(0001) surface of fluorinated α-Al2O3, 15.3 F atoms/nm², ligand transfer F* + Si(CH3)4 → CH3* + SiF(CH3)3, which hands CH3 to a top Al atom (originally bonded to 3 O and 3 F), 1.37 nm^2 surface supercell | r2SCAN+rVV10 | C-Al distance at the transition state (a bond that the reaction forms) 1.95 Å | Si-F distance at the transition state (a bond that the reaction forms) 2.27 Å | Si-C distance at the transition state (a bond that the reaction breaks) 2.78 Å | F-Al distance at the transition state (a bond that the reaction breaks) 1.70 Å | lower bound on the transition state's imaginary frequency 200 cm-1